Simulation summary

At the r2SCAN level, monoclinic Ba<sub>3</sub>Rh<sub>2</sub>Zn<sub>4</sub> (C2/m) shows a per-atom electron population of the occupied Ba(5p) states of 6.0, an occupied Ba 5p band center relative to the Fermi level of -13.89 eV, a per-atom electron population of the occupied Rh(4d) states of 9.0, an occupied Rh 4d band center relative to the Fermi level of -1.74 eV, a per-atom electron population of the occupied Zn(3d) states of 10 and an occupied Zn 3d band center relative to the Fermi level of -7.25 eV. According to r2SCAN, rhombohedral MgNi<sub>3</sub>Si<sub>6</sub> (R-3m) has a per-atom electron population of the occupied Ni(3d) states of 8.9, an occupied Ni 3d band center relative to the Fermi level of -3.64 eV, a per-atom electron population of the occupied Si(3p) states of 3.0 and an occupied Si 3p band center relative to the Fermi level of -4.67 eV.